Simulation summary

PBE force theorem gives MnCuGe (F-43m) (transition: Curie) a Weiss constant θ from force-theorem J_ij of 931 K, a force-theorem magnon bandwidth of 156 meV and a force-theorem spin wave stiffness coefficient of 532 meV Å². PBE force theorem predicts that Mn4O5 (P21/m) (transition: Curie) has a Weiss constant θ from force-theorem J_ij of -954 K. PBE force theorem predicts that cesium nickel chloride (Cs₃NiCl₅) (C2/m) (transition: Néel) has a Weiss constant θ from force-theorem J_ij of -85 K, a force-theorem magnon bandwidth of 31 meV and a spin-wave velocity (magnetic force theorem) of 13.6 km s⁻¹. PBE force theorem predicts that MgCr2S4 (Fd-3m) (transition: Curie) has a Weiss constant θ from force-theorem J_ij of 76 K. PBE force theorem predicts that iron cobalt silicide (FeCoSi) (P-3m1) (transition: Curie) has a Weiss constant θ from force-theorem J_ij of 930 K, a force-theorem magnon bandwidth of 581 meV and a force-theorem spin wave stiffness coefficient of 414 meV Å². In experiments on MnBr2 (P-3m1), the Curie-Weiss temperature is -2 K. PBE force theorem predicts that manganese bromide (P-1) (transition: Curie) has a Weiss constant θ from force-theorem J_ij of -351 K. PBE force theorem predicts that LiMn3Fe3P4 (P-6m2) (transition: Curie) has a Weiss constant θ from force-theorem J_ij of 633 K, a force-theorem magnon bandwidth of 340 meV and a force-theorem spin wave stiffness coefficient of 117 meV Å². PBE force theorem predicts that manganese nickel copper hydride (MnNi₆CuH₂) (Fm-3m) (transition: Curie) has a Weiss constant θ from force-theorem J_ij of 333 K, a force-theorem magnon bandwidth of 47 meV and a force-theorem spin wave stiffness coefficient of 130 meV Å². PBE force theorem predicts that α-sodium ferrite (transition: Néel) has a Weiss constant θ from force-theorem J_ij of -1758 K. PBE force theorem predicts that Heusler Cu₂MnIn (transition: Curie) has a Weiss constant θ from force-theorem J_ij of 713 K, a force-theorem magnon bandwidth of 127 meV and a force-theorem spin wave stiffness coefficient of 202 meV Å².